PET-OMAD-S (machine-learned potential) predicts that Cd2SiSeS3 (P1, No. 1) has a Hill-averaged shear modulus GH of 18.86 GPa, a Young's modulus E in the Hill approximation of 48.04 GPa, a VRH Poisson's ratio of 0.274, a polycrystalline longitudinal sound velocity of 3.715 km s⁻¹, a transverse acoustic velocity vT in polycrystalline form of 2.074 km s⁻¹ and a ΘD (elastic) of 241.2 K.
rev-vdW-DF2 predicts that RhPt2Sn intermetallic (P4/mmm, No. 123) (-2.4% [110] uniaxial strain) has a D(E) averaged from about 0.2 eV below to about 0.2 eV above EF of 0.636 states/eV per atom and a mean magnitude of the group velocity on the Fermi surface of 3.004 10⁵ m/s.
PBEsol+U gives CaCu2O4 (Pmna) a V/N of 12 Å³/atom.
DFT (PBEsol) gives Cu2GeTe3 (Imm2, No. 44) (-0.75% [001] uniaxial strain) a V/N of 26 Å³/atom.
OFR2 gives zinc rhodium fluoride (ZnRhF6) (R-3, No. 148) a D(E) averaged from about 0.2 eV below to about 0.2 eV above EF of 0.747 states/eV per atom, a spin polarization near the Fermi level of -94.69 % and a max. atomic spin moment ms of 0.656 μB.
MACE-MPA-0 (machine-learned potential) gives WCu5 intermetallic (R32, No. 155) a single-crystal elastic constant C44 of 43.15 GPa, a VRH Poisson's ratio of 0.367, a polycrystalline longitudinal sound velocity of 4.823 km s⁻¹, a transverse acoustic velocity vT in polycrystalline form of 2.209 km s⁻¹ and a ΘD (elastic) of 318.1 K.
r²SCAN+D3(BJ)-ATM+SOC predicts that titanium tantalum aluminum carbide (Ti3TaAl2C2) (P3m1, No. 156) has a formation energy per atom of -0.8 eV/atom.
SevenNet-0 (machine-learned potential) gives Nb2W3Cr4 intermetallic (P-3m1, No. 164) a formation energy per atom of -0.1 eV/atom.
PET-MAD-S 1.6 (machine-learned potential) predicts that zirconium vanadium carbide (ZrV2C2) (Immm, No. 71) has a Hill-averaged shear modulus GH of 105.1 GPa, a Young's modulus E in the Hill approximation of 263.1 GPa, a VRH Poisson's ratio of 0.252, a polycrystalline longitudinal sound velocity of 7.424 km s⁻¹, a transverse acoustic velocity vT in polycrystalline form of 4.275 km s⁻¹ and a ΘD (elastic) of 608.3 K.
HSE12 predicts that Ba2SrMn2O8 (R-3m) (+1.5% biaxial strain in the (0001) plane) has a max. atomic spin moment ms of 1.667 μB, an elastic strain energy of 2.734 meV atom⁻¹ and an average in-plane stress (σxx + σyy)/2 (tensile > 0) of 1.901 GPa.
hybrid DFT (HSE06) predicts that Au2In2Te3Se (P1) has a calculated band gap of 1.3 eV.
MS-B86bl gives RhCu2Mg3 (P4/mmm) a D(E) averaged from about 0.2 eV below to about 0.2 eV above EF of 0.328 states/eV per atom.